Compound  Symmetry  Method  Result
2H-CuYO$_2$  -  r²SCAN  cell volume per atom 15.3 Å3/atom
Al1 B2 N3  Imm2, orthorhombic  LDA  cell volume per atom 7.1 Å3/atom
N2 Ti2 W1 Zr1  Amm2, orthorhombic  GGA-PBEsol  cell volume per atom 12.8 Å3/atom
In1 Na1 S2  C2/m, monoclinic  PET-OMAD-S (machine-learned potential)  G$_{VRH}$ 29.21 GPa; Young's modulus (Voigt–Reuss–Hill average) 72.79 GPa; ν$_{VRH}$ 0.246; polycrystalline longitudinal elastic wave velocity v$_l$ 4.636 km s⁻¹; polycrystalline transverse sound velocity 2.690 km s⁻¹; Θ$_D$ (elastic) 323.3 K